DFT results

HSE06+D3 gives Hf3S6Se2Ti (space group Cm) an average spacing between neighboring layers of 6.091 angstrom.
r²SCAN+D3(BJ) gives BiSb3Se4Te2 (space group Cm) an average spacing between neighboring layers of 9.895 angstrom.
r²SCAN+D3(BJ) predicts that S10SnW4 (space group Cm) has an average spacing between neighboring layers of 6.122 angstrom.
r²SCAN+D3(BJ) gives S8Sn2TaTi (space group P2/m) an average spacing between neighboring layers of 5.808 angstrom.